Compound & Symmetry & Theory & Result \\
\hline
Ba2Sr2P2O & No. 139 & r2SCAN + SOC & valence-band spin-splitting energy 0.00 meV; linear spin-splitting coefficient for holes 0.00 eV Å; conduction-band spin splitting 0.00 meV; conduction-band spin-splitting coefficient α 0.00 eV Å \\
Fr2ScF5 & P4/mmm & r2SCAN + SOC & valence-band spin-splitting energy 0.00 meV; linear spin-splitting coefficient for holes 0.00 eV Å; conduction-band spin splitting 0.00 meV; conduction-band spin-splitting coefficient α 0.00 eV Å \\
magnesium ditantalate & No. 60 & r2SCAN + SOC & valence-band spin-splitting energy 0.00 meV; linear spin-splitting coefficient for holes 0.00 eV Å; conduction-band spin splitting 0.00 meV; conduction-band spin-splitting coefficient α 0.00 eV Å \\
lithium metaborate & No. 14 & r2SCAN + SOC & valence-band spin-splitting energy 0.00 meV; linear spin-splitting coefficient for holes 0.00 eV Å; conduction-band spin splitting 0.00 meV; conduction-band spin-splitting coefficient α 0.00 eV Å \\
C6N2Se2S2Cl2 & No. 14 & r2SCAN + SOC & valence-band spin-splitting energy 0.00 meV; linear spin-splitting coefficient for holes 0.00 eV Å; conduction-band spin splitting 0.00 meV; conduction-band spin-splitting coefficient α 0.00 eV Å \\
Fr4Pd(PO4)2 & No. 2 & r2SCAN + SOC & valence-band spin-splitting energy 0.00 meV; linear spin-splitting coefficient for holes 0.00 eV Å; conduction-band spin splitting 0.00 meV; conduction-band spin-splitting coefficient α 0.00 eV Å \\
(N2H6)(AsF3)F2 & No. 40 & r2SCAN + SOC & valence-band spin-splitting energy 0.00 meV; conduction-band spin splitting 0.00 meV; conduction-band spin-splitting coefficient α 0.13 eV Å \\
Pa2SeCl8 & C2/m & r2SCAN + SOC & valence-band spin-splitting energy 0.00 meV; linear spin-splitting coefficient for holes 0.00 eV Å; conduction-band spin splitting 0.00 meV; conduction-band spin-splitting coefficient α 0.00 eV Å \\
Rb6Au2Br3Cl & C2/m & r2SCAN + SOC & valence-band spin-splitting energy 0.00 meV; linear spin-splitting coefficient for holes 0.00 eV Å; conduction-band spin splitting 0.00 meV; conduction-band spin-splitting coefficient α 0.00 eV Å \\
Ba4BiSbO & No. 63 & r2SCAN + SOC & valence-band spin-splitting energy 0.00 meV; linear spin-splitting coefficient for holes 0.00 eV Å; conduction-band spin splitting 0.00 meV; conduction-band spin-splitting coefficient α 0.00 eV Å \\
LiBiIn4S8 & No. 160 & r2SCAN + SOC & valence-band spin-splitting energy 4 meV; conduction-band spin splitting 0.00 meV \\
Rb3K4AgBr8 & No. 12 & r2SCAN + SOC & valence-band spin-splitting energy 0.00 meV; linear spin-splitting coefficient for holes 0.00 eV Å; conduction-band spin splitting 0.00 meV; conduction-band spin-splitting coefficient α 0.00 eV Å \\
MoO(AsF6)F3 & No. 14 & r2SCAN + SOC & valence-band spin-splitting energy 0.00 meV; linear spin-splitting coefficient for holes 0.00 eV Å; conduction-band spin splitting 0.00 meV; conduction-band spin-splitting coefficient α 0.00 eV Å \\
Cs2CaCu2Cl6 & No. 12 & r2SCAN + SOC & valence-band spin-splitting energy 0.00 meV; linear spin-splitting coefficient for holes 0.00 eV Å; conduction-band spin splitting 0.00 meV; conduction-band spin-splitting coefficient α 0.00 eV Å \\
ordered Sn0.75Ge0.25Br2 & No. 166 & r2SCAN + SOC & valence-band spin-splitting energy 0.00 meV; linear spin-splitting coefficient for holes 0.00 eV Å; conduction-band spin splitting 0.00 meV; conduction-band spin-splitting coefficient α 0.00 eV Å \\
RbNaAg2Se2 & No. 164 & r2SCAN + SOC & valence-band spin-splitting energy 0.00 meV; linear spin-splitting coefficient for holes 0.00 eV Å; conduction-band spin splitting 0.00 meV; conduction-band spin-splitting coefficient α 0.00 eV Å \\